Computed values

[r2SCAN] ZnBeSe2 (space group P-4m2), at 600 K: frequency below which heat is carried in 100 nm grains (50%) = 78 cm-1, frequency below which heat is carried in 100 nm grains (90%) = 156 cm-1
[HSE06 + spin-orbit coupling] CaWON2 (space group P1): undoped Seebeck coefficient with scattering by density of states (900 K) = -425 μV/K
[r2SCAN] Y3MgRh4 (space group R-3m): highest phonon energy = 33 meV
[HSE06 + spin-orbit coupling] Ba2Ca2P2O (space group I4/mmm), holes: Seebeck coefficient at 600 K (doping 1e+18 per cm³) = 530 μV/K, Seebeck coefficient at 600 K (doping 1e+19 per cm³) = 336 μV/K, Seebeck coefficient at 600 K (doping 1e+20 per cm³) = 169 μV/K, Seebeck coefficient at 600 K (doping 1e+21 per cm³) = 70 μV/K